Formula; System; Method; Remark; Transition-state energy referenced to the reactants at infinite separation [eV]; Activation barrier from the adsorbed state [eV]; Change in transition-state energy due to the inhibitor (inhibited − uninhibited, most favorable site on each) [eV]
amorphous HfO2 with 6.7 OH/nm²; "reaction O-H* + HfCl4 → O-HfCl3* + HCl at a full inhibitor layer of octylphosphonic acid (bound by OctPO3H2 + OH* → PC8H17O3* + H* + H2O; 5.0 per nm²), A = 1.19 nm² per cell"; HSE06-D3(BJ)//r2SCAN+rVV10; "not checked against measurements; a surface atom is drawn up, over an unknown barrier; from a constrained structure, not a true saddle; one patch of a glass that a learned potential made; the reference layer relaxed to a lower form"; 5.05; 5.48; 6.82